First-principles data

H_i in amorphous InGaZnO4 generated with a cooling rate of 3 K/ps | HISS (remark: a learned potential made the glass; not checked against measurements) | std. dev. over samples of the (+1/-1) CTL (lowest-energy site per charge state, hydride sites only at charge -1) 0.14 eV